Calculated properties

1. pair of neutral Ca and Te atoms in vacuum, lowest electronic state found, relative to the separated-atom limit: scalar-relativistic ωB97M-V (remark: not checked against measurements) interatomic potential energy U(r) at r = 1.2 Å 85.23 eV, interatomic potential energy U(r) at r = 1.3 Å 58.48 eV, interatomic potential energy U(r) at r = 1.4 Å 40.01 eV, interatomic potential energy U(r) at r = 1.5 Å 27.66 eV, interatomic potential energy U(r) at r = 1.6 Å 19.18 eV, interatomic potential energy U(r) at r = 1.8 Å 8.396 eV
2. low-density a-InGaZnO4 (ρ = 4.75 g/cm³), O atom (bonded to 1 In, 1 Ga and 1 Zn; 3.20 Å from the defect) at interstitial H (charge +1; as a hydroxyl; nearest metals Ga at 2.4 Å, Zn at 2.5 Å, Zn at 2.7 Å, Zn at 2.7 Å and Zn at 3.2 Å): HSE06 on r²SCAN geometries (remark: such values missed their lab check; a learned potential made the glass) ¹⁷O quadrupole coupling constant (C_Q) 5.54 MHz
3. anatase-phase TiO2 with 1 Mg substituted for Ti and 1 O atom removed in a cell of 8 formula units, lowest-energy configuration found, relaxed to zero stress, space group Cm: PBEsol (remark: not checked against measurements; the anatase cell is probably only metastable) wavenumber of the lowest-lying optic mode at the Brillouin-zone centre (23-atom cell, no LO–TO splitting) 50 cm^-1, highest Γ-point optical phonon frequency (23-atom cell, without LO-TO splitting) 910 cm^-1
4. the reaction Ru(C2H5)Cp(CO)2* → RuCp(CO)2* + C2H5* on Ru(0001) precovered with 1.3 (Cp) per nm², 1.59 nm² cell: harmonic transition-state theory on rev-vdW-DF2 (remark: this method missed its lab check on clean surfaces' barriers; may be too fast, as any rise to the separated fragments isn't counted) log10 of the forward rate constant in s⁻¹ at 200 °C 8.9, log10 of the forward rate constant in s⁻¹ at 300 °C 9.6, log10 of the forward rate constant in s⁻¹ at 400 °C 10.0, base-10 logarithm of the reaction probability per incident gas molecule at 300 °C, if not blocked by the layer 0.0
5. clean W(110), surface W atom (bonded to 10 W, and to F and Mo of the adsorbate; level with the adsorbate-free surface's top heavy atom; one of 2 alike) beside the adsorbed product of the step MoF6 → MoF5* + F*, θ = 0.88 nm⁻²: r²SCAN on r²SCAN+rVV10 geometries (remark: the product may have lower forms) net Bader charge of the tungsten atom in the ground state 0.26 e, Bader charge on W in the core-hole state, including the charge of the hole -0.33 e
6. amorphous Si3N4 with 4.3 NH2 and 4.3 NH per 100 Å² of surface, reaction [C2H3O2]* + MoF6 → F* + [C2H3O2]MoF5 at a full inhibitor layer of acetic acid (bound by AcOH + NH2* → C2H3O2* + NH3; 4.3 per nm²), less one molecule per cell,, lateral cell area: 1.16 nm²: r²SCAN+rVV10 (remark: an unconfirmed saddle; one patch of a glass that a learned potential made; the slab has a lower form) d(Mo–O) of the reacting pair at the TS 2.03 Å, d(F–Si) of the reacting pair at the TS 1.75 Å, d(Mo–F) of the reacting pair at the TS 2.81 Å, d(O–Si) of the reacting pair at the TS 2.94 Å
7. bare α-Al2O3(0001), N atom (bonded to 2 C and Zr) of intact adsorbed Zr(NEtMe)4, coverage 0.73 per nm²: r²SCAN+rVV10 shortest N–C bond 1.45 Å, d_max(N–C) 1.46 Å, N-Zr bond distance 2.12 Å, perpendicular height above the outermost heavy atom of the adsorbate-free substrate 4.0 Å
8. bare, unpassivated (100) TiN, surface Ti atom (bonded to 5 N, and to 2 C of the adsorbate; 0.1 Å below the adsorbate-free surface's top heavy atom) beside intact adsorbed C2H4, θ = 0.86 nm⁻²: r²SCAN+rVV10 shortest Ti–N bond 2.08 Å, d_max(Ti–N) 2.14 Å, bond length between surface Ti and adsorbate C 2.70 Å
9. MgO (No. 225), oxygen monovacancy (V_O), charge +2, defect conc. 1E20 cm-3, w/o free-carrier scattering: r²SCAN + T-matrix and Boltzmann transport (remark: this method missed its lab check on dopants that give free carriers; the defect's scattering is probably a little low; a lower structure may have been missed; this charge state may not be the stable one) phonon thermal conductivity degradation (T = 300 K) 21 %, excess thermal resistivity at 300 K 5.0 m K/kW
10. individual Ni atom on a free-standing 1H-MoSe2 membrane with a hole of one Mo atom and the six Se atoms bonded to it: r²SCAN+rVV10 (remark: this method missed its lab check; includes a lasting relaxation of the sheet; the empty opening is metastable) binding strength at the deepest site, measured from the isolated atom (positive if bound) 5.64 eV, ΔE at the most stable site vs. bulk Ni -0.79 eV, energy at the global minimum site vs. adatom on the pristine sheet -2.79 eV
11. the reaction Al(N(CH3)2)I* → AlI* + N(CH3)2* on Al/Sc-terminated Al3Sc(111): harmonic transition-state theory on rev-vdW-DF2 (remark: this method missed its lab check on barriers) log10 of the forward rate constant in s⁻¹ at 200 °C 6.2, log10 of the forward rate constant in s⁻¹ at 300 °C 7.5, log10 of the forward rate constant in s⁻¹ at 400 °C 8.4, log10(k_rev/s⁻¹) at 300 °C, per site at unit coverages 10.5
12. Ge(OH)5⁻ (aq), trigonal-bipyramidal geometry, singlet state: B3LYP-D4/C-PCM with no outer waters min. bond length (Ge-OH) 1.829 Å, longest Ge–O(hydroxide) bond length 1.911 Å
13. tetragonal (P42/nmc) HfO2 with Sc on 12.5% of the cation sites and Nb on 12.5% of the cation sites, stress-free, one quasi-random Hf24Sc4Nb4O64 cell: r²SCAN+rVV10 average QTAIM atomic charge of Sc 2.14 e, average QTAIM atomic charge of Hf 2.74 e, average QTAIM atomic charge of Nb 2.86 e, average QTAIM atomic charge of O -1.34 e
14. atomic N adsorbed on a free monolayer of MoS2, with one top S in 16 missing, θ = 0.72 nm⁻²: r²SCAN+rVV10 sum of the net atomic Bader charges over the adsorbate -1.11 e, vacuum level shift upon adsorption 0.04 eV, size of the Hirshfeld-partitioned spin moment on the adsorbed species 0.29 Bohr magnetons
15. the gas-phase dissociative electron attachment e⁻ + W(O)Me → WMe + O⁻: PBE0-D3(BJ)//ωB97X-D3(BJ) (remark: not checked against measurements) thermodynamic energy threshold E_thr at 0 K 5.71 eV
16. gaseous ZnMe(dmp)⁺, doublet, cation of: (3-dimethylaminopropyl)(methyl)zinc: ωB97X-D3(BJ) charge on the Zn atom from Hirshfeld population analysis (HPA) 0.54 e, q_Hirshfeld(CH₃) -0.12 e, Hirshfeld charge on the 3-dimethylaminopropyl ligand 0.58 e, Hirshfeld spin density on Zn 0.11, spin population on the CH₃ ligand from Hirshfeld analysis 0.07, Hirshfeld spin population on the 3-dimethylaminopropyl ligand 0.82